Computed values

- HF2⁻-mediated In–N bond scission in the InN model cluster InCl2(H2O)-NHIn(OH)2(H2O) in water, plus 3 explicit H2O, etchant conc. 1 M, route beginning with attachment of the incoming group to the metal: ωB97M-V/C-PCM//B3LYP-D4 (remark: this method missed its lab check; the metal has fewer neighbors than in many solids, so may react far more easily than its film; the metal may hold too few waters; ωB97M-V's barriers on metals are below measured ones; forms with a further bridge, which can be much lower, were left out) Gibbs energy barrier at 25 °C (largest rise from the reactants or any minimum reached first, even off the path) 72.3 kJ/mol, log10 of the Eyring rate per bond in s⁻¹ (25 °C, 1 mol/L of etchant) 0.1
- amorphous In-Ga-Zn-O (In:Ga:Zn = 1:2:1), O atom (neighbours Ga at 1.85 Å (which has 5 O), Zn at 1.94 Å (4 O), In at 2.27 Å (5 O)), melt-quench model no. 6, without defects, 1 eV smearing, energy calibration from the experimental ZnO peak position: r2SCAN with half a core hole (remark: not checked against measurements; a learned potential made the glass) peak cross-section of the O K-edge absorption (the only peak) 1.30 Mb
- interfacial Ir in the Cu(111)/N-TiN(111) coincidence interface (N-terminated TiN), area per solute 0.66 nm², supercell with 4:3 surface cells, rotation angle 30°, in-plane strains in TiN of -2.4% and -2.4%: DFT (r2SCAN) (remark: not checked against measurements; an idealized interface, with no sites tried inside the TiN) free-surface segregation energy from a substitutional site in bulk Cu (negative if bound) (solute on the TiN fracture surface) 1.79 eV
- (-111) facet of monoclinic HfO2 hydroxylated to 2.3 terminal and 2.3 bridging OH sites per nm², band of the symmetric Hf-O stretch of OH bonded to two Hf (2 modes per cell) at the reacting site before the step O-H* + O-Hf(OH)3* → (O)2Hf(OH)2* + H2O (earlier: HfCl4 binds at O-H and loses Cl as HCl, then H2O replaces the grafted group's Cl with OH, releasing HCl (three times)), cell covering 1.3 square nanometres: DFT (PBEsol) (remark: not checked against measurements; less sure, as it couples to atoms that were held) infrared intensity (per cell, field normal to the surface) 1.9 km/mol
- Si0.5Ge0.5(100)-(2×1), with one H on each dimer atom, then modified (added O: 19.6 per nm²), recoil ejection of SiO from the surface, kick along the outward normal to the group SiO as a whole with ligands that it shared with its neighbours, which has 2 Si-O, 1 Si-Ge and 1 O-Si bonds to the surface and whose Si lies 4.75 Å below the highest atom, 1.22 nm² cell at 0 K, one trajectory after a recoil of 16.37 eV: r2SCAN molecular dynamics (remark: may be off, as the trajectory didn't conserve energy well) rise of the SiO (at 121.59 fs) 3.52 Å, rise of the SiO (at 154.59 fs) 4.01 Å, rise of the SiO (at 192.09 fs) 4.52 Å, rise of the SiO (at 229.59 fs) 5.02 Å, rise of the SiO (at 265.59 fs) 5.51 Å
- reaction Ir(C2H4)2(acac)* → Ir(CH3C(O)CC(CH3)O)(C2H4)2* + H* on Ir(111) precovered with 6.2 CH3 per nm², 1.61 nm² cell, acac: acetylacetonate: harmonic transition-state theory on rev-vdW-DF2 (remark: this method missed its lab check on clean surfaces' barriers; may be too fast, as any rise to the separated fragments isn't counted) log10 of the forward rate constant in s⁻¹ (200 °C) -2.0, log10 of the forward rate constant in s⁻¹ (300 °C) 0.1, log10 of the forward rate constant in s⁻¹ (400 °C) 1.7, log10 of the reaction probability per collision from the gas (300 °C, if the layer doesn't block it) -12.3
- B diffusion along the (11-22)[1-100] symmetric tilt grain boundary in hcp Ru: DFT (PBEsol) (remark: the same calculation in r2SCAN missed its lab check) migration barrier of the interstitial B (along [1-100]) 3.11 eV, migration barrier of the interstitial B (along [11-2-3]) 2.39 eV
- hydrogen interstitial close to the amorphous La2O3/amorphous SiO2 interface, z = 5.3 Å into a-La2O3 (z = 0 at interface 2), nearest bonded atoms 1 O at q = +1 and 3 La at q = -1: TASK (remark: one site in one model; the H stays a proton, with its electrons on the stack's own atoms; not converged with the cell's size; the same calculation in HSE06 missed its lab check) effective correlation energy U (charge 0) -2.77 eV
- surface-fluorinated bixbyite In2O3(111) (F coverage: 3.4 atoms/nm²), reaction In* + 3 F* + 2 H2O(g) → In vacancy + InF(OH)2(g) + 2 HF(g) at a top In atom (originally bonded to 3 O and 3 F), simulation cell with a 1.78 nm² cross-section parallel to the surface: ωB97M-V//r2SCAN+rVV10 (remark: r2SCAN+rVV10 missed its lab check on which materials etch) overall reaction energy per atom removed 7.18 eV
- amorphous In-Zn mixed oxide with a molar In-to-Zn ratio of 5:1, In atom (bonded to 6 O; 2.90 Å from the defect) at interstitial H (charge +1; as a hydroxyl; nearest metals In at 2.7 Å, Zn at 2.7 Å, In at 2.8 Å, In at 2.9 Å and In at 3.2 Å): HSE06 on r2SCAN geometries (remark: such values missed their lab check, which had only other elements; a learned potential made the glass; includes a lasting rearrangement of the glass) quadrupole coupling C_Q of ¹¹⁵In -262 MHz
- gas-phase WO(C2H5)F3 + Zn(C2H5)2 ligand-exchange product complex before dissociation into WO(C2H5)2F2 and Zn(C2H5)F, spin singlet: PBE0-D3(BJ)//ωB97X-D3(BJ) (remark: not checked against measurements) enthalpy at 298 K relative to the separated reactants -60.7 kJ/mol
- AbbA CbbC stacking of GaSe-type In2SSe (S-In-In-Se from the bottom) on GaSe-type In2SSe (Se-In-In-S from the bottom), stacking listed bottom to top, anions in uppercase: DFT-LDA (remark: not checked against measurements) energy relative to AbbA BaaB stacking -4.00 meV per unit cell, interlayer spacing between the facing atomic planes 2.678 Å, interlayer shear mode of rigid layers 18.2 cm-1, interlayer breathing mode of rigid layers 24.5 cm-1
- Be/Zr co-doped rocksalt AlN with 12.5% Be and 12.5% Zr on the cation sites, no applied stress, one SQS realization with cell contents Al36Be6Zr6N48: r2SCAN+rVV10 volume per cation site 17.65 Å³
- antipolar Pbca phase of ZrO2, in-plane cell vectors of the polar phase's (101) plane scaled by +3% biaxial strain, own orientation of lowest energy: r2SCAN+rVV10 volume per cation site 34.45 Å³, mean in-plane stress (positive if tensile) 6.5 GPa
- TiAl3 [I4/mmm], Ar migration by the interstitial mechanism, at rest Ar takes a site of Al and pushes that atom out, at the highest saddle for diffusion in three dimensions, Ar next to 3 Al and 2 Ti, host Al displaced off the lattice sites: DFT (r2SCAN) Bader charge of Ar -0.64 e, Bader volume of Ar 15.7 Å³
- tantalum carbide (Ta2C) [No. 164], interstitial Sb diffusion: DFT (r2SCAN) Bader charge of Sb (at the transition state) -0.81 e, magnetic moment of Sb (at the transition state) 0 μB, relaxation volume (at the transition state) 31.2 Å³, shortest Sb-Ta distance (at the transition state) 2.50 Å, shortest Sb-C distance (at the transition state) 3.11 Å
- hydroxylated α-cristobalite SiO2(101) (single silanols, 4.9 OH/nm²), Hf atom (in C8H21HfN2S; bonded to 2 N and S, and to 2 O of the surface) of the adsorbed product of the step O-Hf(NEt2)3* + H2S → O-Hf(NEt2)2(SH)* + HNEt2 (earlier: Hf(NEt2)4 binds at O-H and loses NEt2 as HNEt2), θ = 0.61 nm⁻²: r2SCAN ΔSCF on r2SCAN+rVV10 geometries (remark: its lab check passed, but had no case like this; its calibration, in a metal, may not carry over; the product may have lower forms; less sure for a transition metal in a compound) core-level Hf 4f7/2 binding energy (from the vacuum level of the adsorbate-free surface, calibrated to one measured line) 20.98 eV
- InN:C (P6₃mc) with [C] = 8.9×10²⁰ cm⁻³ (2.78% of In sites), periodic charge-neutral dopants, lattice of the undoped crystal from r2SCAN, site point group m, no spin-orbit coupling: DFT (r2SCAN) (remark: the same calculation in HSE06 missed its lab check) rise of the absorption edge (undoped host with as many electrons in rigid bands) 1.741 eV, optical effective mass (undoped host with as many electrons in rigid bands) 0.426 m_e, unscreened plasma energy (undoped host with as many electrons in rigid bands) 1.70 eV
- alpha-Al2O3, Al-site Nb (Nb_Al), charge +1, spin 1/2, about C1 symmetry, nucleus: Al with 6 O at 1.85 to 1.98 Å, 3.59 Å from the atom with the most spin: hybrid DFT (HSE06) quadrupole coupling eQVzz/h of ²⁷Al 1.76 MHz, field-gradient asymmetry η 0.35, net spin on the atom (in its Voronoi cell) 0.003 electrons, net s spin on the atom (in its PAW sphere) 0.001 electrons, net p spin on the atom (in its PAW sphere) 0.001 electrons, net d spin on the atom (in its PAW sphere) 0.001 electrons
- amorphous In-Ga-Zn oxide (In:Ga:Zn = 3:1:1), O atom (bonded to 2 In, 1 Ga and 1 Zn; 2.53 Å from the defect) at an O vacancy holding one H (charge -1; as H on metal; the missing O was bonded to 2 In and 2 Zn; nearest metals Zn at 1.7 Å, In at 1.9 Å, Zn at 2.2 Å, In at 2.4 Å and Zn at 3.3 Å): LAK on r2SCAN geometries (remark: such values missed their lab check; a learned potential made the glass; it may ionize in a larger cell; metals trap two of the electrons, and in HSE06 such forms are almost never as stable as charge +1) quadrupole coupling C_Q of ¹⁷O -1.23 MHz
- heavily rhenium-doped β-Ga2O3 (C2/m) with dopants occupying 8.33% of the gallium sites (3.2×10²¹ atoms/cm³), ordered neutral dopants, site CN = 6 (O neighbors), undoped-host lattice (r2SCAN), w/o SOC: DFT (r2SCAN) (remark: not checked against measurements; dopant states pin the Fermi level, so the carrier count is an estimate) band velocity relative to the undoped band's (corrected for the array's band folding, conduction band, at the level that 0.5 electrons per dopant would reach) 0.97, spectral weight kept by the unfolded band (conduction band, at the level that 0.5 electrons per dopant would reach) 90 %, share of the band on Re (conduction band, at the level that 0.5 electrons per dopant would reach) 6.0 %, share of the band on the replaced atom before doping (conduction band, at the level that 0.5 electrons per dopant would reach) 4.1 %
- SiH3N(CH3)2 adsorbed on Si-terminated MnP-type RhSi(011) (axes b < a < c) precovered with 3.8 PF3 per nm², 1.58 nm² cell: r2SCAN+rVV10//rev-vdW-DF2 (remark: the same calculation in rev-vdW-DF2 missed its lab check on clean surfaces; the layer rearranges into a higher form than its reference, and a lower one may exist; an adsorbed state may be short-lived; it may split as it lands) adsorption energy (negative if bound) -1.10 eV, change in adsorption energy from the clean surface (positive if weaker) 0.89 eV
- clean nickel (111) surface, ordered monolayer of the phosphonic acid C11H25O3P (R-PO(OH)2 → RPO3H* + ½ H2, R = undecyl): rev-vdW-DF2 (remark: not checked against measurements; a small difference, which magnifies errors) reaction energy per added molecule (on going from 3.21 to 3.85 per nm², negative if favourable) -1.9 eV, reaction energy per added molecule (on going from 3.85 to 4.81 per nm², negative if favourable) -2.9 eV
- amorphous In-Zn mixed oxide with a molar In-to-Zn ratio of 1:1, In atom (bonded to 6 O; 2.49 Å from the defect) at interstitial H (charge -1; as a hydroxyl; nearest metals In at 2.5 Å, In at 2.7 Å, In at 2.8 Å, In at 2.8 Å and In at 3.1 Å): HSE06 on r2SCAN geometries (remark: such values missed their lab check, which had only other elements; a learned potential made the glass; it may ionize in a larger cell; metals trap two of the electrons, and in HSE06 such forms are almost never as stable as charge +1) quadrupole coupling C_Q of ¹¹⁵In 199 MHz
- nickel silicide (NiSi2) [No. 225], solute Pd atoms, element-rich limits at μi = μi(pure element) or where a vacancy formation energy reaches zero, other compounds neglected: DFT (r2SCAN) (remark: this method missed its lab check; may not be converged with the cell's size; this route is in doubt) equilibrium activation energy of diffusion by Si vacancies, from its most stable site (Ni-rich) 2.03 eV, equilibrium activation energy of diffusion by Si vacancies, from its most stable site (Si-rich) 2.20 eV
- surface site with coordination number 5 on α-AlF3(01-12), ligand transfer F* + Si(CH3)3(NMe2) → NMe2* + SiF(CH3)3, which hands NMe2 to a top Al atom (originally bonded to 5 F), simulation cell with a 1.92 nm² cross-section parallel to the surface: RPBE//r2SCAN+rVV10 (remark: not checked against measurements; the product has a lower form) reaction energy (from the separated reactants to the separated products) 1.32 eV, desorption energy of the gaseous product 0.21 eV
- N diffusion along the Σ5 (210)[001] symmetric tilt grain boundary in fcc Ag: DFT (PBEsol) (remark: the same calculation in r2SCAN missed its lab check) energy of the substitutional N above the most stable state of N there 0.25 eV, energy of the interstitial N above the most stable state of N there 0.00 eV
- zirconium boride (ZrB2) [No. 191], interstitial C diffusion, C onto B site with B pushed out, fastest direction in the (001) plane: RPBE + harmonic transition-state theory on rescaled r2SCAN geometries and vibrations (remark: not checked against measurements; most of the impurity would be trapped at vacancies, so a measured diffusivity would be lower) log10 of the diffusivity in m²/s (100 °C) -22.3, log10 of the diffusivity in m²/s (400 °C) -15.1, log10 of the diffusivity in m²/s (800 °C) -11.7, activation energy of diffusion (Arrhenius slope at 400 °C) 1.21 eV, log10 of the diffusion prefactor D0 in m²/s (400 °C) -6.0
- rutile GeO2, Ge-site Tc (Tc_Ge), charge +1, spin 1, about C2h symmetry, nucleus: Ge with 6 O at 1.87 to 1.95 Å, 3.48 Å from the atom with the most spin, mean of 2 alike: hybrid DFT (HSE06) (remark: the ground state is unsure) quadrupole coupling eQVzz/h of ⁷³Ge 19.5 MHz, field-gradient asymmetry η 0.89, net spin on the atom (in its Voronoi cell) 0.004 electrons, net s spin on the atom (in its PAW sphere) 0.002 electrons, net p spin on the atom (in its PAW sphere) 0.002 electrons, net d spin on the atom (in its PAW sphere) 0.001 electrons
- GaAs (001) (clean, c(4x4) beta reconstruction), reaction GeH4(g) → GeH3* + H* (dissociative adsorption) at the two atoms of one dimer (bare As and bare As), central dimer of the block, 1.28 nm² surface cell: HSE06-D3(BJ)//r2SCAN+rVV10 (remark: r2SCAN+rVV10 missed its lab check on barriers) activation barrier (from the adsorbed state) 1.68 eV, transition-state energy (relative to the separated reactants) 1.30 eV, overall barrier (largest rise from any state to a later one) 1.68 eV
- S-site substitutional CH in a single layer of GaS in vacuum: hybrid DFT (HSE06) (remark: a lower bound, as the guest's own compounds aren't counted; not checked against measurements) formation energy when neutral (Ga-rich, with C from graphite and H from H2 gas) 1.70 eV, formation energy when neutral (S-rich, with C from graphite and H from H2 gas) 3.25 eV
- clean aluminum (111) surface, ordered monolayer of the carboxylic acid C12H22O2 (R-COOH → RCOO* + ½ H2, R = undec-10-enyl), molecular coverage 4.84 nm⁻², 1 per periodic cell: rev-vdW-DF2 (remark: not checked against measurements; a thicker slab binds a little more weakly) reaction energy per molecule (from the uncoated surface and the gas, negative if favourable) -2.58 eV, reaction energy per area (from the uncoated surface and the gas, negative if favourable) -12.5 eV/nm²